Computed values

Ta((CH3)3CN)(N(CH3)2)2N adsorbed on N-terminated ε-TaN(10-11); rev-vdW-DF2; shortest Ta–N bond length between adsorbate and surface 2.20 Å; nearest-neighbour distance from adsorbate Ta to surface Ta 3.09 Å; shortest N–Ta bond length between adsorbate and surface 2.03 Å; maximum C–C bond distance in the adsorbate 1.54 Å; longest Ta-N bond length in the adsorbate 2.04 Å; longest C-N bond length in the adsorbate 1.49 Å